Calculated properties

formula, space group, system, method, remark, result
IrNiO4(0 0 1) surface, "P2/c, #13", 5.0-Å-thick slab, PBEsol+DMFT, -, theoretical VBM–CBM gap 0.00 eV
Y4Po3Te, Pm-3m, -, PET-MAD-S 1.6 (machine-learned potential), -, formation energy from the elements -1.19 eV per atom
monoclinic zinc tungstate, -, "Te substituting for Zn, 1-in-4 replacement", r²SCAN, doubtful, energy of substitution 5.48 eV
Mn4Co3Ni, "P4/mmm, #123", -, PBEsol, -, single-crystal elastic constant C13 152.0 GPa; single-crystal elastic constant C33 293.9 GPa; single-crystal elastic constant C44 133.2 GPa; max. atomic spin moment m_s 3.135 Bohr magnetons; VRH Poisson's ratio 0.284; longitudinal sound speed in the polycrystalline material 6.393 km/s
Rb2LiAlH6, Fm-3m, -, SCAN, -, theoretical max. energy gap near E_F 2.805 eV; theoretical E_LUMO − E_HOMO 2.805 eV
V2W, Fd-3m, "Mo substituting for V, 1 in 16", r²SCAN, -, N(E) within ~0.4 eV of E_F 0.697 states/eV per atom
Y4Au5In, "P4/mmm, #123", -, vdW-DF, -, N(E) within ~0.4 eV of E_F 0.626 states/eV per atom
ZrNiCuAl, "F-43m, #216", "Ag substituting for Cu, 1-in-8 replacement", PBEsol, -, a-axis lattice constant 6.136 Å; avg. dopant–NN distance (8 neighbors) 2.719 Å; relative change in volume per atom 1.331 %
K2PbSeTe, "P-1, #2", "Au substituting for Pb, 1-in-6 replacement", BEEF-vdW, -, net spin magnetization integrated over the cell 1.001 Bohr magnetons; max. atomic spin moment m_s 0.149 Bohr magnetons
SrRh4P3, "P4/mmm, #123", "Se substituting for P (4-fold site), 1-in-12 replacement", r²SCAN, -, N(E) within ~0.4 eV of E_F 0.366 states/eV per atom
Ti2Ru, "I4/mmm, #139", "Mo substituting for Ti, 1-in-18 replacement", PBEsol, -, N(E) within ~0.4 eV of E_F 0.865 states/eV per atom
D0a Cu3Al, -, "Mg substituting for Al, 1-in-8 replacement", HSE06, -, energy of substitution 0.53 eV